DFT results

| Formula | Symmetry | System | Theory | Remark | Result |
|---|---|---|---|---|---|
| InBi3SSeTe4 | Cm | - | r²SCAN+D3(BJ) | - | E_form -0.33 eV per atom |
| cubic CoNiAs | F-43m | Mn on the Co site (Mn_{Co}), 1 in 8 | HSE | - | density of states within about 0.4 eV of the Fermi energy 0.261 states/eV per atom |
| CdHg2SeTe2 | Cmc21 | (100) surface, 20.2 Å film | DFT-LDA | - | electron affinity χ 4.94 eV |
| Cd5ZnS3Se3 | Pm | - | AM05 | - | calculated largest energy gap near the Fermi level 0.941 eV; calculated HOMO-LUMO energy gap ΔEHL 0.941 eV |
| monoclinic Ca3PdCu | P21/m | - | PET-MAD-S 1.6 (machine-learned potential) | - | E_form -0.35 eV per atom |
| SrPd2Sb | Pnma | - | PET-MAD-S 1.6 (machine-learned potential) | - | volume 22.5 Å^3/atom |
| Sr2Sc2O5 | C2/m | (010) surface, 6.2 Å film | HSE | - | calculated VBM–CBM gap 3.95 eV |
| HfNb3CN2 | C2 | Sb substituting for Nb (site 3 of 3), 1 in 15 | r²SCAN | - | substitutional energy 4.77 eV |
| monoclinic LiBaGaP2 | C2/m | (110) slab, 7.6 Å film | r²SCAN | - | E_surf 0.91 J m-2 |
| monoclinic Ba2CaB2S6 | C2/m | Se on the S site (Se_{S}) (site 1 of 2), 1 in 18 | GGA-PBEsol | - | substitutional energy 0.53 eV |
| SrCo2GeN | Cmcm | (100) surface, 3.9 Å film | GGA-PBEsol | - | E_surf 1.44 J m-2 |
| Zn4O3S | I-42m | (100) surface, 9.6 Å film | r²SCAN | - | E_surf 1.73 J m-2 |
| rock-salt BaO | Fm-3m | Rb substituting for Ba, 1 in 27 | r²SCAN+D3(BJ)-ATM | - | substitutional energy 3.71 eV |
| Pd8Au | I4/mmm | (100) surface, 4.1 Å film | HSE | - | density of states within about 0.2 eV of the Fermi energy 1.056 states/eV per atom |
| tetragonal Zr5Se4 | I4/m | - | HSE | doubtful: it includes the strain energy of another functional's geometry | E_form -1.28 eV per atom |
| Zr2C | P-3m1 | neutral Zr vacancy, 27-atom cell | HISS | - | density of states within about 0.4 eV of the Fermi energy 0.500 states/eV per atom |
| tetragonal Pd3Te4 | I41/amd | Pt on the Pd site (Pt_{Pd}) (4-fold site), 1 in 12 | r²SCAN | - | density of states within about 0.4 eV of the Fermi energy 0.530 states/eV per atom |
| AuZn5 | P21/m | (100) surface, 7.7 Å film | r²SCAN+SOC | - | work function 4.41 eV |
| triclinic Hf2MoO6 | P-1 | Fe on the Mo site (Fe_{Mo}), 1 in 4 | HSE | doubtful: the cell isn't fully relaxed | calculated largest energy gap near the Fermi level 1.576 eV; calculated HOMO-LUMO energy gap ΔEHL 1.576 eV; total magnetic moment per cell 8 μ_B; highest spin magnetic moment among all atomic sites 3.550 μ_B |
| tetragonal MnFe4PtNi4 | P4mm | - | BEEF-vdW | - | density of states within about 0.2 eV of the Fermi energy 0.844 states/eV per atom; spin polarization ratio near the Fermi energy -14.82 %; highest spin magnetic moment among all atomic sites 2.683 μ_B |
| La2FeZnC | P4/mmm | Ni substituting for Zn, 1 in 6 | HISS | - | spin polarization ratio near the Fermi energy 11.37 %; highest spin magnetic moment among all atomic sites 2.837 μ_B |
| orthorhombic TaV2Ni | Ama2 | - | BLYP | - | density of states within about 0.4 eV of the Fermi energy 1.298 states/eV per atom |
| triclinic ordered Ga0.4Al0.6P0.5Sb0.5 | P1 | neutral missing Al atom (v_{Al}) (site 4 of 6), 40-atom cell, from the pure elements | r²SCAN | doubtful | formation energy E_f 2.60 eV |
| orthorhombic Mg5Rh2Pt | Pbam | Co on the Pt site (Co_{Pt}), 1 in 4 | vdW-DF-cx | - | density of states within about 0.4 eV of the Fermi energy 0.428 states/eV per atom |
| orthorhombic ordered W0.5Mo0.5GeSi | Amm2 | (010) slab, 9.2 Å film | HSE | - | calculated VBM–CBM gap 0.00 eV |
| 1T-NbS2 | - | Br on the S site (Br_{S}), 1 in 18 | r²SCAN+rVV10 | - | density of states within about 0.4 eV of the Fermi energy 0.408 states/eV per atom |
| tetragonal TaMoC2 | P4/mmm | - | r²SCAN | - | density of states within about 0.4 eV of the Fermi energy 0.471 states/eV per atom |
| rhombohedral NdOF | R-3m | (11-20) surface, 3.9 Å film | GGA-PBEsol | - | electron affinity χ 2.97 eV |
| tetragonal Pu2SOF2 | P-4m2 | - | GGA-PBEsol | - | density ρ 9.374 g/cm³; mean nearest-neighbor separation 2.535 Å; average distance from O to its 4 nearest neighbors 2.510 Å; average distance from S to its 4 nearest neighbors 2.510 Å |
| tetragonal Ti3Ag4 | I4/mmm | neutral missing Ag atom (v_{Ag}) (next to 8 Ag and 6 Ti), 35-atom cell | AM05 | - | density of states within about 0.4 eV of the Fermi energy 0.742 states/eV per atom; spin polarization ratio near the Fermi energy 6.55 %; total magnetic moment per cell 3.125 μ_B; highest spin magnetic moment among all atomic sites 0.610 μ_B |
| cubic Mg3ZnN | Pm-3m | - | r²SCAN | - | density ρ 3.294 g/cm³; mean nearest-neighbor separation 2.301 Å; lattice parameter along the a axis 4.250 Å; average distance from Mg to its 2 nearest neighbors 2.125 Å |
| Fe8GaSn5Ge2 | I4/mmm | - | MACE-MPA-0 (machine-learned potential) | - | E_form 0.22 eV per atom |